With r2SCAN, we obtain for interstitial N at the Σ11 (113)[1-10] symmetric tilt grain boundary in L12 Al3Sc (0.9 solute atoms per nm²) (remark: not checked against measurements) a segregation energy from the same sort of site in bulk Al3Sc (negative if bound) (most stable site) of -0.69 eV.